amorphous HfO2 with a surface OH density of 6.7 nm⁻², S atom (in CH3O3S; bonded to 3 O and C) of reacted MeSO3H (split into CH3O3S (on Hf) and H (on O)), adsorbed at an areal density of 0.84/nm² by r2SCAN+rVV10 (remark: one small patch, and a learned potential made the glass; other products may be lower) -> minimum S–O bond length 1.45 Å, maximum bond distance r_max(S–O) 1.49 Å, d(S–C) 1.77 Å, perpendicular height above the outermost heavy atom of the adsorbate-free substrate -0.9 Å
bare Ir(111) surface, S atom (bonded to 2 O, and to 2 Ir of the surface) of intact adsorbed SO2, adsorbed at an areal density of 0.98/nm² by r2SCAN+rVV10 -> minimum S–O bond length 1.44 Å, maximum bond distance r_max(S–O) 1.54 Å, d(S–Ir_surf) 2.27 Å, perpendicular height above the outermost heavy atom of the adsorbate-free substrate 1.9 Å